Computed values

We ran r2SCAN on La<sub>5</sub>Ge<sub>2</sub>Si (I4/mcm, tetragonal) and found that its formation energy is -0.75 eV/atom.
When Fe<sub>2</sub>NiPd (P4/mmm, tetragonal) is calculated with r2SCAN, the formation energy is -0.09 eV/atom.
When dittmarite-type KMnPO<sub>4</sub>·H<sub>2</sub>O is calculated with r2SCAN+U, the formation energy is -2.08 eV/atom.
When La<sub>3</sub>Pd<sub>4</sub>Cu<sub>2</sub> (C2/m, monoclinic) is calculated with r2SCAN, the formation energy is -0.65 eV/atom.